DFT results

Task: estimate the DFT (PBEsol) result for trigonal BaMn₂F₆ (space group P-31m).
Answer: volume 16.3 Å³ per atom

Task: estimate the SevenNet-0 (machine-learned potential) result for tetragonal NaBa₂PtO₆ (space group P4/mmm).
Answer: formation energy -1.32 eV per atom

Q: What does hybrid DFT (HSE06) give for trigonal BiGaWO₆ (space group P312) (remark: doubtful: two programs disagree under PBEsol)?
A: The formation energy is -1.81 eV per atom.

Task: estimate the r2SCANh result for monoclinic InGaAl₃Sb₅ (space group Cm) (+1.6% biaxial strain parallel to (001)).
Answer: computed smallest direct gap 1.293 eV

Q: What does MACE-MPA-0+D3(BJ) (machine-learned potential) give for rhombohedral BaBi₂HfO₆ (space group R3)?
A: The shear modulus (Hill average) is 12.96 GPa, the Young's modulus (Hill average) is 37.34 GPa, the elastic constant C11 is 160.1 GPa, the elastic constant C12 is 142.9 GPa, the elastic constant C13 is 76.28 GPa and the elastic constant C33 is 106.2 GPa.

Task: estimate the PET-MAD-S 1.6 (machine-learned potential) result for rhombohedral LiBaCa₃B₃N₆ (space group R-3m).
Answer: lowest optical phonon at the zone centre (negative if imaginary) 81.70 cm⁻¹

Task: estimate the PET-MAD-S 1.6 (machine-learned potential) result for In3AlSb4 (space group P-1) (C2/m order with 42% unlike pairs).
Answer: volume 26.9 Å³ per atom

Q: What does optB88-vdW+SOC give for tetragonal ScNb₄Fe₅ (space group P4/mmm)?
A: The density of states within about 0.2 eV of the Fermi level is 0.832 states/eV per atom, the largest spin moment on one atom is 1.152 μB and the largest orbital moment on one atom, in size is 0.027 μB.